Calculated properties

gaseous Cr(CO)4(OH2)⁺, quartet, cation of: aquatetracarbonylchromium
functional: ωB97M-V//ωB97X-D3(BJ)
remark: a ground state's spin is unsure
ΔE_el(quartet → doublet): 0.15 eV
sextet–quartet electronic energy gap, E(sextet) − E(quartet): 0.38 eV